Calculations on the (1 0 1) surface plane of tetragonal Mn<sub>3</sub>B<sub>2</sub> [#127] (6.4 Å film) with DFT-PBEsol yield a work function of 4.35 eV.